Computed values

compound  system  method  remark  result
gaseous Sb(tBu)Cl2  name: (tert-butyl)dichloroantimony  binary-encounter-Bethe (BEB) theory on Hartree-Fock orbitals with an ωB97M-V threshold  not checked against measurements  total EI cross section (70 eV) 20.5 Å²; total EI cross section (100 eV) 19.7 Å²; total EI cross section (200 eV) 15.3 Å²; total EI cross section (500 eV) 8.77 Å²; total EI cross section (1000 eV) 5.27 Å²
clean wurtzite ZnO(10-10)  Cl atom (bonded to Mo) of intact adsorbed MoO2Cl2, surface coverage 0.75 nm⁻²  r2SCAN on r2SCAN+rVV10 geometries  partly dissociated, with a bond stretched by over 18%; at best metastable, as a reacted form is lower; less sure, as electrons probably drifted into a level that the hole pulls down  final-state Bader charge of Cl, including the core-hole charge 0.12 e; ΔN_Bader of the adsorbate (core-hole state minus ground state, overestimates charge transfer) 0.31
diffusion of the interstitial H along the Σ3 (112)[1-10] symmetric tilt grain boundary in L12 Al3Sc  -  GGA-PBEsol  not checked against measurements  diffusion barrier along [1-10] 0.52 eV; diffusion barrier along [11-1] 0.69 eV; excess migration barrier over bulk for the easiest direction 0.32 eV; migration barrier in the easiest direction minus the bulk's, plus the segregation energy -0.37 eV
amorphous InGaZnO_x (In/Ga/Zn molar ratio 4/1/1)  hydroxyl's H at an O vacancy holding two H (charge +2)  LAK on r2SCAN geometries  such values missed their lab check, which had only other elements; a learned potential made the glass; some sites aren't minima in HSE06; some sites include a lasting rearrangement of the glass  ²H C_Q magnitude (mean of 7 sites) 0.233 MHz; ²H quadrupole coupling e²qQ/h (C_Q), smallest magnitude among 7 sites 0.161 MHz; highest absolute value of C_Q(²H) across 7 sites 0.301 MHz; spread (1 s.d.) in the absolute value of the nuclear quadrupole coupling constant C_Q of ²H among 7 sites 0.052 MHz
WS2  sulfur recoil atom, 2H stacking, PKA with 3 bonded W, 150-atom cell, 0 K, lattice from r2SCAN+rVV10, launched along [-0.11 -0.89 1 -0.55] (104° from a bonded neighbour), path 1.1 Å from the S atom 4.7 Å in front  r2SCAN molecular dynamics  not checked against measurements; from the kinematics of one head-on collision with a free atom  threshold Xe ion energy for any lasting displacement damage 23.8 eV; knock-on threshold E_th (incident electron energy, any stable defect) 185 keV
additional H atom in a-W2C  averaged over cells, excluding ZPE  RPBE on rescaled r2SCAN geometries  not checked against measurements; for H in metallic glasses such barriers are mostly above the measured ones; a learned potential made the glass  E_a,perm (per atom, vs. H2 gas) 0.93 eV; diffusion barrier 0.86 eV
monoclinic HfO2(010) between TiN(001) electrodes  N atom (bonded to 5 Ti at 2.01 to 2.11 Å; 2.2 Å from the defect's centre; 2.0 Å into the electrode from the electrode's outer plane) at a Ti vacancy (4.2 Å into the electrode from the electrode's outer plane) in a stack  PBEsol ΔSCF on r2SCAN geometries  atoms' shifts narrowly missed their lab check; one small model of the interface; the stack has a lower, rebuilt form  N 1s core-level shift relative to the same atom in the defect-free structure -0.59 eV; N 1s chemical shift due to initial-state effects, relative to the same atom in the defect-free system -0.51 eV; final-state relaxation contribution to the N 1s BE shift vs. the same atom with no defect -0.08 eV
conversion of [Zr(OH)2(H2O)6]²⁺ to [Zr(C7H4O3)(H2O)6]²⁺ in water with uptake of one C7H6O3 and loss of 2 H2O  ligand, in any protonation state: salicylate  PBE0-D3(BJ)/SMD//B3LYP-D4 with no outer waters  not checked against measurements, and ωB97M-V/SMD's mean absolute error on binding constants is 9.3 log units  log K at 25 °C 4.7
breaking of the Si-O bond of Si(OH)2F-OH by HF and H3PO4 together in aqueous medium  reactants plus 3 explicit H2O, preformed etchant complex conc. 1 M, associative mechanism  r2SCAN-D4/SMD//B3LYP-D4  this method missed its lab check  ΔG_PC relative to isolated reactants (T = 25 °C) -9.2 kJ/mol
amorphous InGaZnO_x (In/Ga/Zn molar ratio 1/1/2)  Ga atom (with a share of the trapped electrons; neighbours O at 1.86, 1.89 and 1.94 Å; nearest metal Ga at 2.48 Å; 1.39 Å from the defect) at an O vacancy with one H 2.1 Å away (charge -1; as H on metal; the missing O was bonded to 2 Ga and 1 Zn; the metals nearest to the vacant site are Ga at 1.4 Å, Ga at 1.4 Å, Zn at 2.1 Å, In at 3.1 Å and Zn at 3.1 Å)  HSE06 on r2SCAN geometries  such values missed their lab check; a learned potential made the glass; metals trap two of the electrons, and in HSE06 such forms are almost never as stable as charge +1  ⁷¹Ga quadrupole coupling constant (C_Q) -21.1 MHz; electric field gradient asymmetry parameter 0.28
a-SiBCN containing 8 at.% H (Si28B24N54C8H10 cell)  reaction B-C + CH3OH → B-OCH3 + H-C of one molecule with one B-C bond, at one 1.42 Å bond picked for a low product, with the attacked B bonded to 1 N and 1 C, and the leaving C to 1 B and 2 Si at angles of 117° and 125° to the bond, in the product  r2SCAN+rVV10  the glass is a bond-switching model; the molecule splits at another bond first; the attacked bond doesn't fully break  r(B_attacked–C_leaving) 1.60 angstrom; r(B_attacked–O_molecule) 1.37 angstrom; O–H distance (O from the molecule, H the transferred atom) 2.42 angstrom; C(leaving)–H(transferred) distance 1.11 angstrom
AlH3I* → AlH3* + I*, Al/Cu-terminated θ-CuAl2(101)  -  r2SCAN+rVV10//rev-vdW-DF2  the same calculation in rev-vdW-DF2 missed its lab check  energy barrier for the surface reaction from the adsorbed initial state 0.20 eV